With PBEsol on HSE06 geometries, we obtain for S on O's site next to Sn on Hf's site in monoclinic HfO2 (P21/c) (charge -1, spin 1/2, on the O site with 3 Hf at a mean 2.08 Å, about C1 symmetry, nucleus: O with 3 Hf at 2.09 to 2.24 Å and 1 Sn at 2.13 Å, 2.13 Å from the atom with the most spin) (remark: this charge is never the stable one) a ¹⁷O isotropic hyperfine coupling constant of -76.5 MHz, an A_dip(¹⁷O) (A∥ = A_iso + 2A_dip) of -8.15 MHz, a nuclear quadrupole coupling constant of ¹⁷O of -2.07 MHz and a Voronoi atomic spin population ρ of 0.068 electrons.

Calculations on the Ga-Ga pair (Ga_{Al}–Ga_{Al}) in sapphire (Al2O3) (charge -1, spin 1/2, about C1 symmetry, nucleus: O with 2 Al at 1.80 to 1.89 Å and 1 Ga at 1.86 Å, 2.29 Å from the atom with the most spin) with r2SCAN on HSE06 geometries (remark: this charge is never the stable one; in a test radical the isotropic part was over 25% off the all-electron value) yield a ¹⁷O isotropic hyperfine coupling constant of -74.2 MHz and an A_dip(¹⁷O) (A∥ = A_iso + 2A_dip) of -5.97 MHz.